We ran rev-vdW-DF2 on O abstraction from HCOOH* to give CHOH* and O* on Mo(110) bearing 1.7 PhEt per nm² (1.75 nm² cell, PhEt: ethylbenzene) (remark: the search may have missed a lower arrangement of the layer) and found that its length of the breaking O-C bond in the transition state is 1.94 Å, its modulus of the imaginary harmonic frequency of the transition structure on a rigid slab is 337 cm⁻¹, its total net Bader charge of the adsorbed species in the TS geometry is -1.22 e and its zero-point vibrational energy correction to the forward reaction barrier is -0.05 eV.
We ran rev-vdW-DF2 on the reaction HCOO* → HCO* + O* on Ir(111) and found that its length of the breaking O-C bond in the transition state is 1.73 Å, its modulus of the imaginary harmonic frequency of the transition structure on a rigid slab is 373 cm⁻¹, its total net Bader charge of the adsorbed species in the TS geometry is -0.84 e and its zero-point vibrational energy correction to the forward reaction barrier is -0.08 eV.
We ran rev-vdW-DF2 on CF2O(a) → CF2(a) + O(a) on the Ru(0001) facet and found that its length of the breaking O-C bond in the transition state is 2.00 Å, its modulus of the imaginary harmonic frequency of the transition structure on a rigid slab is 419 cm⁻¹, its total net Bader charge of the adsorbed species in the TS geometry is -0.89 e and its zero-point vibrational energy correction to the forward reaction barrier is -0.05 eV.
We ran rev-vdW-DF2 on CO2* → CO* + O* on the Si-terminated Mo3Si(110) surface and found that its length of the breaking O-C bond in the transition state is 1.53 Å, its modulus of the imaginary harmonic frequency of the transition structure on a rigid slab is 117 cm⁻¹, its total net Bader charge of the adsorbed species in the TS geometry is -1.27 e and its zero-point vibrational energy correction to the forward reaction barrier is -0.05 eV.
We ran rev-vdW-DF2 on the reaction HCOOH* → CHOH* + O* on Rh(111) precovered with 9.9 CO per nm² (1.01 nm² cell) (remark: the barrier may be too high, as the path starts above the reactants' lowest state) and found that its length of the breaking O-C bond in the transition state is 1.97 Å, its modulus of the imaginary harmonic frequency of the transition structure on a rigid slab is 308 cm⁻¹, its total net Bader charge of the adsorbed species in the TS geometry is -0.31 e and its zero-point vibrational energy correction to the forward reaction barrier is -0.06 eV.
When CO2* → CO* + O* on the Si-terminated NbSi2(10-12) surface is calculated with rev-vdW-DF2, the length of the breaking O-C bond in the transition state is 1.84 Å, the modulus of the imaginary harmonic frequency of the transition structure on a rigid slab is 262 cm⁻¹, the total net Bader charge of the adsorbed species in the TS geometry is -2.01 e and the zero-point vibrational energy correction to the forward reaction barrier is -0.05 eV.
When HCOOH(a) → CHOH(a) + O(a) on the Cu(111) facet is calculated with rev-vdW-DF2, the length of the breaking O-C bond in the transition state is 2.03 Å, the modulus of the imaginary harmonic frequency of the transition structure on a rigid slab is 244 cm⁻¹, the total net Bader charge of the adsorbed species in the TS geometry is -0.85 e and the zero-point vibrational energy correction to the forward reaction barrier is -0.05 eV.
When CO2(a) → CO(a) + O(a) on the Co(0001) facet is calculated with rev-vdW-DF2, the length of the breaking O-C bond in the transition state is 1.59 Å, the modulus of the imaginary harmonic frequency of the transition structure on a rigid slab is 375 cm⁻¹, the total net Bader charge of the adsorbed species in the TS geometry is -0.87 e and the zero-point vibrational energy correction to the forward reaction barrier is -0.07 eV.